Formula & Symmetry & Method & Result \\
\hline
MgFe$_{2}$SbO$_{6}$ & P1 & r²SCAN+U & ∂E$_{g}$/∂p -4.3 meV/GPa; calculated hydrostatic deformation potential of the gap (dE_g/dlnV) 0.75 eV; calculated volume deformation potential of the minimum direct band gap -3.58 eV; volume dependence of the magnetic moment, ∂ln m/∂ln V 0.11; bulk modulus under hydrostatic loading 173 GPa \\
PdAl$_{2}$Cl$_{8}$ & P2$_{1}$/c & r²SCAN+rVV10 & ∂E$_{g}$/∂p -123 meV/GPa; calculated hydrostatic deformation potential of the gap (dE_g/dlnV) 1.27 eV; calculated volume deformation potential of the minimum direct band gap 1.28 eV; bulk modulus under hydrostatic loading 10.3 GPa \\
SnGeTe$_{2}$ & R$\bar{3}$m & r²SCAN+rVV10 & ∂E$_{g}$/∂p -84.5 meV/GPa; calculated hydrostatic deformation potential of the gap (dE_g/dlnV) 4.25 eV; calculated volume deformation potential of the minimum direct band gap 4.02 eV; bulk modulus under hydrostatic loading 50.3 GPa \\
CsYZnSe$_{3}$ & Cmcm & r²SCAN+rVV10 & ∂E$_{g}$/∂p -69.0 meV/GPa; calculated hydrostatic deformation potential of the gap (dE_g/dlnV) 1.91 eV; calculated volume deformation potential of the minimum direct band gap 0.21 eV; bulk modulus under hydrostatic loading 27.7 GPa \\
CoFeP$_{4}$O$_{12}$ & C2/c & r²SCAN+U & ∂E$_{g}$/∂p -3.7 meV/GPa; calculated hydrostatic deformation potential of the gap (dE_g/dlnV) 0.23 eV; calculated volume deformation potential of the minimum direct band gap 0.24 eV; volume dependence of the magnetic moment, ∂ln m/∂ln V 0.00; bulk modulus under hydrostatic loading 63.7 GPa \\
C$_{12}$H$_{18}$N$_{4}$ & P2$_{1}$/c & r²SCAN+rVV10 & ∂E$_{g}$/∂p 28.9 meV/GPa; calculated hydrostatic deformation potential of the gap (dE_g/dlnV) -0.32 eV; calculated volume deformation potential of the minimum direct band gap 0.16 eV; bulk modulus under hydrostatic loading 11.2 GPa \\
Mg2ZrS4 & Cmcm & DFT (r2SCAN) & ∂E$_{g}$/∂p -22.8 meV/GPa; calculated hydrostatic deformation potential of the gap (dE_g/dlnV) 1.80 eV; calculated volume deformation potential of the minimum direct band gap 0.85 eV; bulk modulus under hydrostatic loading 79.0 GPa \\
CaAg$_{2}$SnSe$_{4}$ & I222 & r²SCAN+rVV10 & ∂E$_{g}$/∂p -174 meV/GPa; calculated hydrostatic deformation potential of the gap (dE_g/dlnV) 5.36 eV; calculated volume deformation potential of the minimum direct band gap 4.91 eV; bulk modulus under hydrostatic loading 30.8 GPa \\